Computed values

| formula | symmetry | theory | remark | result |
|---|---|---|---|---|
| PbSiC | P-3m1 | HSE12s | without LO-TO splitting | highest optical phonon frequency at Γ 1460 cm-1 |
| tetragonal PSnW2 | P4mm | HSEsol | - | D(E) averaged from about 0.2 eV below to about 0.2 eV above EF 0.400 states/eV per atom; average band velocity magnitude at EF 5.252 10⁵ m/s; Voigt–Reuss–Hill shear modulus 129.8 GPa; polycrystalline Young's modulus (Hill) 318.1 GPa; elastic tensor component C11 346.9 GPa; elastic tensor component C12 137.0 GPa |